First-principles data

With r2SCAN+rVV10, we obtain for a surface Si atom (bonded to 4 Ti and 2 Si, and to Si of the adsorbate; level with the adsorbate-free surface's top heavy atom) beside reacted Si2H6 (split into 2 × SiH3 (on Si and Ti)) on bare (001) surface of C54-TiSi₂ (surface coverage 0.64 nm⁻²) (remark: the thin slab distorts; the surface is metastable, as it has a lower form; other products may be lower) a min. Si-Ti bond distance of 2.53 Å, a longest Si–Ti bond length of 2.94 Å, a shortest Si–Si bond length of 2.54 Å, a length of the longest silicon–silicon bond of 2.57 Å and a Si–Si bond length to the adsorbate of 2.34 Å.